harmonic transition-state theory on r²SCAN+rVV10//rev-vdW-DF2 gives the reaction Mo(N(CH3)2)4(NH3)* → Mo(HN(CH3)2)(N(CH3)2)3(NH2)* on Mo/N-terminated β-Mo2N(001) (remark: the same calculation in rev-vdW-DF2 missed its lab check on barriers; may include the slab's own magnetism; only an estimate, as no saddle converged) a log10(kf/s⁻¹) at 200 °C of 8.2, a log10(kf/s⁻¹) at 300 °C of 8.8, a log10(kf/s⁻¹) at 400 °C of 9.3 and a common logarithm of the rate constant of the back reaction in s⁻¹ at 300 °C of 0.1. harmonic transition-state theory on rev-vdW-DF2 predicts that adsorbed MoF6 + adsorbed Si → adsorbed MoF5 + adsorbed SiF on Si-terminated tetragonal MoSi2(112) (remark: this method missed its lab check on barriers; the surface itself rearranges; a lower path, on which other bonds change too, may exist; only an estimate, as no saddle converged) has a log10 of the site-normalized forward rate constant in s⁻¹ at unit coverages, 200 °C of -14.4, a log10 of the site-normalized forward rate constant in s⁻¹ at unit coverages, 300 °C of -9.9, a log10 of the site-normalized forward rate constant in s⁻¹ at unit coverages, 400 °C of -6.7 and a lg(k_rev/s⁻¹) at 300 °C, site-normalised, unit coverages of -13.6. harmonic transition-state theory on optB88-vdW//rev-vdW-DF2 gives the reaction Ru(Me-amd)2(CO)* → Ru(Me-amd)2* + CO* on Al-terminated RuAl(100) (Me-amd: N,N'-dimethylacetamidinate) (remark: the same calculation in rev-vdW-DF2 missed its lab check on barriers) a log10(kf/s⁻¹) at 200 °C of -4.3, a log10(kf/s⁻¹) at 300 °C of -1.1, a log10(kf/s⁻¹) at 400 °C of 1.1 and a lg(k_rev/s⁻¹) at 300 °C, site-normalised, unit coverages of 11.4. harmonic transition-state theory on rev-vdW-DF2 gives CH3N(CH)CH2CH2N(CH2)CH3* → CH3N(C)CH2CH2N(CH2)CH3* + H* on Al/Co-terminated CoAl(110) (remark: this method missed its lab check on barriers) a log10(kf/s⁻¹) at 200 °C of 11.8, a log10(kf/s⁻¹) at 300 °C of 12.2, a log10(kf/s⁻¹) at 400 °C of 12.5 and a lg(k_rev/s⁻¹) at 300 °C, site-normalised, unit coverages of -2.0. harmonic transition-state theory on RPBE//rev-vdW-DF2 gives the reaction cyclo[CH(SiCl)CHCHCHCH]* → (Cp)* + SiCl* on Si-terminated C49-TiSi2(021) (axes a < c < b) a log10(kf/s⁻¹) at 200 °C of 7.8, a log10(kf/s⁻¹) at 300 °C of 8.9, a log10(kf/s⁻¹) at 400 °C of 9.7 and a lg(k_rev/s⁻¹) at 300 °C, site-normalised, unit coverages of 6.6. harmonic transition-state theory on r²SCAN+rVV10//rev-vdW-DF2 gives the surface reaction Ni(CO)4(a) → Ni(CO)3(a) + CO(a) on NiSi(010) terminated by both Ni and Si atoms (cell with b < a < c) (remark: the same calculation in rev-vdW-DF2 missed its lab check on barriers; it probably has a faster way to split) a log10(kf/s⁻¹) at 200 °C of 9.8, a log10(kf/s⁻¹) at 300 °C of 10.3, a log10(kf/s⁻¹) at 400 °C of 10.7, a lg(k_rev/s⁻¹) at 300 °C, site-normalised, unit coverages of 2.5 and a log10 of the reaction probability per gas-surface collision at 300 °C of 0.0. harmonic transition-state theory on optB88-vdW//rev-vdW-DF2 predicts that hydrogenation of the surface acac ligand to Hacac* by N2H4*, leaving NH2NH*, on Ru(10-15) (Hacac: acetylacetone (enol), acac: acetylacetonate) (remark: the same calculation in rev-vdW-DF2 missed its lab check on barriers) has a log10 of the site-normalized forward rate constant in s⁻¹ at unit coverages, 200 °C of 8.2, a log10 of the site-normalized forward rate constant in s⁻¹ at unit coverages, 300 °C of 9.1, a log10 of the site-normalized forward rate constant in s⁻¹ at unit coverages, 400 °C of 9.6 and a lg(k_rev/s⁻¹) at 300 °C, site-normalised, unit coverages of 10.8. harmonic transition-state theory on r²SCAN+rVV10//rev-vdW-DF2 predicts that the elementary step cyclo[C(CH2CH3)(SiH2)CHCHCHCH]* → C5H4Et* + SiH2* on δ-Ni2Si(100) (Ni termination, cell axes b < a < c) (remark: the same calculation in rev-vdW-DF2 missed its lab check on barriers) has a log10(kf/s⁻¹) at 200 °C of 3.4, a log10(kf/s⁻¹) at 300 °C of 5.2, a log10(kf/s⁻¹) at 400 °C of 6.5 and a lg(k_rev/s⁻¹) at 300 °C, site-normalised, unit coverages of 2.7. harmonic transition-state theory on RPBE//rev-vdW-DF2 gives Al(CH3)Br2(a) → AlBr2(a) + CH3(a) at the Al-terminated Al3Ti(110) surface a log10(kf/s⁻¹) at 200 °C of 8.2, a log10(kf/s⁻¹) at 300 °C of 8.9, a log10(kf/s⁻¹) at 400 °C of 9.3, a lg(k_rev/s⁻¹) at 300 °C, site-normalised, unit coverages of 10.2 and a log10 of the reaction probability per gas-surface collision at 300 °C of -0.3. harmonic transition-state theory on optB88-vdW//rev-vdW-DF2 predicts that PF* + * → F* + P* on Ir(111), with * a surface site (remark: the same calculation in rev-vdW-DF2 missed its lab check on barriers) has a log10(kf/s⁻¹) at 200 °C of 3.5, a log10(kf/s⁻¹) at 300 °C of 5.1, a log10(kf/s⁻¹) at 400 °C of 6.3 and a lg(k_rev/s⁻¹) at 300 °C, site-normalised, unit coverages of 9.2. harmonic transition-state theory on rev-vdW-DF2 gives the reaction dmap* → CH3N(CH3)CH2C(CH3)O* + H* on Si-terminated NiSi2(111) (dmap: 1-dimethylamino-2-propoxide) (remark: this method missed its lab check on barriers; the barrier may be too low, as DFT didn't follow the whole path) a log10(kf/s⁻¹) at 200 °C of -1.9, a log10(kf/s⁻¹) at 300 °C of 0.8, a log10(kf/s⁻¹) at 400 °C of 2.7 and a lg(k_rev/s⁻¹) at 300 °C, site-normalised, unit coverages of 5.4. harmonic transition-state theory on r²SCAN+rVV10//rev-vdW-DF2 gives the reaction Pt(CH3)3(Cp)* → Pt(CH2)(CH3)2(Cp)* + H* on Si-terminated PtSi(011) (axes b < a < c) (remark: the same calculation in rev-vdW-DF2 missed its lab check on barriers) a log10(kf/s⁻¹) at 200 °C of 0.9, a log10(kf/s⁻¹) at 300 °C of 2.8, a log10(kf/s⁻¹) at 400 °C of 4.2, a lg(k_rev/s⁻¹) at 300 °C, site-normalised, unit coverages of -19.6 and a log10 of the reaction probability per gas-surface collision at 300 °C of -6.2. harmonic transition-state theory on optB88-vdW//rev-vdW-DF2 predicts that the dissociation of adsorbed CHCHCHCHCHCH into adsorbed CHCHCHCHCHC and H on Ni(111) (remark: the same calculation in rev-vdW-DF2 missed its lab check on barriers) has a log10(kf/s⁻¹) at 200 °C of 7.5, a log10(kf/s⁻¹) at 300 °C of 8.5, a log10(kf/s⁻¹) at 400 °C of 9.3 and a lg(k_rev/s⁻¹) at 300 °C, site-normalised, unit coverages of 7.9. harmonic transition-state theory on optB88-vdW//rev-vdW-DF2 gives the reaction Rh(C2H4)2(Cp)* → Rh(C2H4)(Cp)* + C2H4* on Rh(111) precovered with 10.2 O per nm² (1.57 nm² cell) (remark: the same calculation in rev-vdW-DF2 missed its lab check on clean surfaces' barriers; includes a transfer of charge that depends on the cell, and is probably overstated; may be too fast, as any rise to the separated fragments isn't counted) a log10(kf/s⁻¹) at 200 °C of 9.7, a log10(kf/s⁻¹) at 300 °C of 10.4 and a log10(kf/s⁻¹) at 400 °C of 10.9. harmonic transition-state theory on r²SCAN+rVV10//rev-vdW-DF2 gives the surface reaction CH3C(CH2)CH3* + O* ⟶ CH3C(CH2)CH2* + OH* on the Mo(111) slab (remark: the same calculation in rev-vdW-DF2 missed its lab check on barriers) a log10 of the site-normalized forward rate constant in s⁻¹ at unit coverages, 200 °C of 5.7, a log10 of the site-normalized forward rate constant in s⁻¹ at unit coverages, 300 °C of 6.9, a log10 of the site-normalized forward rate constant in s⁻¹ at unit coverages, 400 °C of 7.7 and a lg(k_rev/s⁻¹) at 300 °C, site-normalised, unit coverages of 7.9. harmonic transition-state theory on rev-vdW-DF2 gives CH3CH2CHC* → CH3CHCHC* + H* on Al/Sc-terminated Al3Sc(111) (remark: this method missed its lab check on barriers) a log10(kf/s⁻¹) at 200 °C of 7.3, a log10(kf/s⁻¹) at 300 °C of 8.2, a log10(kf/s⁻¹) at 400 °C of 8.8 and a lg(k_rev/s⁻¹) at 300 °C, site-normalised, unit coverages of 9.0. harmonic transition-state theory on r²SCAN+rVV10//rev-vdW-DF2 predicts that the reaction Ta(Cp)* + H* → Ta* + CpH* on Al-terminated Al3Ta(110) (remark: the same calculation in rev-vdW-DF2 missed its lab check on barriers; only an estimate, as no saddle converged) has a log10 of the site-normalized forward rate constant in s⁻¹ at unit coverages, 200 °C of -21.1, a log10 of the site-normalized forward rate constant in s⁻¹ at unit coverages, 300 °C of -14.9, a log10 of the site-normalized forward rate constant in s⁻¹ at unit coverages, 400 °C of -10.5 and a lg(k_rev/s⁻¹) at 300 °C, site-normalised, unit coverages of 9.3. harmonic transition-state theory on optB88-vdW//rev-vdW-DF2 predicts that the surface reaction CCCCC(ads) → CCCC(ads) + C(ads) on aluminum-terminated γ-TiAl(110) (remark: the same calculation in rev-vdW-DF2 missed its lab check on barriers; the saddle has no imaginary mode on a rigid slab) has a log10(kf/s⁻¹) at 200 °C of -4.4, a log10(kf/s⁻¹) at 300 °C of -1.3, a log10(kf/s⁻¹) at 400 °C of 0.9 and a lg(k_rev/s⁻¹) at 300 °C, site-normalised, unit coverages of 1.6. harmonic transition-state theory on rev-vdW-DF2 gives the reaction Al(CH3CH(CH2)CH3)2(CH2CHCH2)* → Al(CH3CH(CH2)CH3)2* + CH2CHCH2* on Al/Rh-terminated RhAl(110) (remark: this method missed its lab check on barriers; a bond is so stretched that an adsorbate may be little more than its pieces; the barrier may be far too high, as the path may not begin at the reactant's lowest pose; the path may not begin at the reactant's pose; no saddle was found on the path) a log10(kf/s⁻¹) at 200 °C of 8.5, a log10(kf/s⁻¹) at 300 °C of 9.3 and a log10(kf/s⁻¹) at 400 °C of 9.9. harmonic transition-state theory on rev-vdW-DF2 gives the surface reaction NH3* → NH2* + H* on the Si-terminated IrSi(011) surface (axes b < a < c) (remark: this method missed its lab check on barriers) a log10(kf/s⁻¹) at 200 °C of 6.5, a log10(kf/s⁻¹) at 300 °C of 7.5, a log10(kf/s⁻¹) at 400 °C of 8.2, a lg(k_rev/s⁻¹) at 300 °C, site-normalised, unit coverages of 5.9 and a log10 of the reaction probability per gas-surface collision at 300 °C of 0.0. harmonic transition-state theory on r²SCAN+rVV10//rev-vdW-DF2 gives the elementary step *Ti(NH3)F3 → *Ti(NH2)(HF)F2 on the N/Ti-terminated (100) surface of TiN (remark: the same calculation in rev-vdW-DF2 missed its lab check on barriers; no saddle, and the path may rise further) a log10(kf/s⁻¹) at 200 °C of -1.7, a log10(kf/s⁻¹) at 300 °C of 0.9, a log10(kf/s⁻¹) at 400 °C of 2.6 and a common logarithm of the rate constant of the back reaction in s⁻¹ at 300 °C of 13.0. harmonic transition-state theory on r²SCAN+rVV10//rev-vdW-DF2 predicts that SiI3(a) → SiI2(a) + I(a) on the Si-terminated (110) face of Mo3Si (remark: the same calculation in rev-vdW-DF2 missed its lab check on barriers) has a log10(kf/s⁻¹) at 200 °C of 10.8, a log10(kf/s⁻¹) at 300 °C of 11.2, a log10(kf/s⁻¹) at 400 °C of 11.4 and a lg(k_rev/s⁻¹) at 300 °C, site-normalised, unit coverages of 10.3. harmonic transition-state theory on rev-vdW-DF2 gives the breakup of surface-bound TaNF3 into surface-bound TaF3 and N fragments on (10-11)-oriented, N-terminated epsilon-phase TaN (remark: this method missed its lab check on barriers) a log10(kf/s⁻¹) at 200 °C of -29.0, a log10(kf/s⁻¹) at 300 °C of -21.7, a log10(kf/s⁻¹) at 400 °C of -16.5 and a lg(k_rev/s⁻¹) at 300 °C, site-normalised, unit coverages of -13.8. harmonic transition-state theory on r²SCAN+rVV10//rev-vdW-DF2 gives breakdown of CCHCO already adsorbed on cobalt (0001) into CHC* and CO* (remark: the same calculation in rev-vdW-DF2 missed its lab check on barriers) a log10(kf/s⁻¹) at 200 °C of 9.3, a log10(kf/s⁻¹) at 300 °C of 10.1, a log10(kf/s⁻¹) at 400 °C of 10.7 and a lg(k_rev/s⁻¹) at 300 °C, site-normalised, unit coverages of 0.6. harmonic transition-state theory on r²SCAN+rVV10//rev-vdW-DF2 gives CCCHCCF2(ads) → CCCHCCF(ads) + F(ads) on Al-terminated θ-phase CuAl2(001) (remark: the same calculation in rev-vdW-DF2 missed its lab check on barriers) a log10(kf/s⁻¹) at 200 °C of 9.4, a log10(kf/s⁻¹) at 300 °C of 10.0, a log10(kf/s⁻¹) at 400 °C of 10.4 and a lg(k_rev/s⁻¹) at 300 °C, site-normalised, unit coverages of -8.6. harmonic transition-state theory on optB88-vdW//rev-vdW-DF2 predicts that the loss of the (CH3)3CN ligand from Mo((CH3)3CN)* to give Mo* + (CH3)3CN* on the Si termination of Mo5Si3(110) (remark: the same calculation in rev-vdW-DF2 missed its lab check on barriers; the saddle has no imaginary mode on a rigid slab) has a log10(kf/s⁻¹) at 200 °C of -2.5, a log10(kf/s⁻¹) at 300 °C of 0.2, a log10(kf/s⁻¹) at 400 °C of 2.0 and a lg(k_rev/s⁻¹) at 300 °C, site-normalised, unit coverages of 4.1. harmonic transition-state theory on r²SCAN+rVV10//rev-vdW-DF2 predicts that SiBr3N(CH3)2* → N(CH3)2* + SiBr3* on Si-terminated tetragonal WSi2(112) (remark: the same calculation in rev-vdW-DF2 missed its lab check on barriers; the saddle is mainly another motion than the bond's breaking; further bonds break past the saddle) has a log10(kf/s⁻¹) at 200 °C of 2.0, a log10(kf/s⁻¹) at 300 °C of 4.0, a log10(kf/s⁻¹) at 400 °C of 5.3, a lg(k_rev/s⁻¹) at 300 °C, site-normalised, unit coverages of -7.5 and a log10 of the reaction probability per gas-surface collision at 300 °C of -5.7. harmonic transition-state theory on RPBE//rev-vdW-DF2 predicts that the reaction CH3N(CH2)CH3* → CH3N(CH)CH3* + H* on Cu(111) has a log10(kf/s⁻¹) at 200 °C of 3.4, a log10(kf/s⁻¹) at 300 °C of 5.2, a log10(kf/s⁻¹) at 400 °C of 6.5 and a lg(k_rev/s⁻¹) at 300 °C, site-normalised, unit coverages of 9.0. harmonic transition-state theory on r²SCAN+rVV10//rev-vdW-DF2 gives the reaction Ru(CH3C(CH2)C(CH2)CH2)* → Ru* + CH3C(CH2)C(CH2)CH2* on Ru/Si-terminated CsCl-type RuSi(110) (remark: the same calculation in rev-vdW-DF2 missed its lab check on barriers; a much lower path may exist; DFT didn't follow the whole path) a log10(kf/s⁻¹) at 200 °C of -18.9, a log10(kf/s⁻¹) at 300 °C of -13.2, a log10(kf/s⁻¹) at 400 °C of -9.2 and a lg(k_rev/s⁻¹) at 300 °C, site-normalised, unit coverages of -2.0. harmonic transition-state theory on optB88-vdW//rev-vdW-DF2 predicts that the reaction Al(CH3CH(CH2)CH3)3* → Al(CH3CH(CH2)CH3)2* + CH3CH(CH2)CH3* on Al/Ni-terminated NiAl(110) precovered with 1.8 (Cp) per nm² (slab area 1.64 × 10⁻¹⁴ cm² per cell) (remark: the same calculation in rev-vdW-DF2 missed its lab check on clean surfaces' barriers; an adsorbed state may be short-lived; the saddle has no imaginary mode on a rigid slab; getting through the layer probably has a higher barrier; may be too fast, as any rise to the separated fragments isn't counted) has a log10(kf/s⁻¹) at 200 °C of 9.7, a log10(kf/s⁻¹) at 300 °C of 9.9 and a log10(kf/s⁻¹) at 400 °C of 10.1.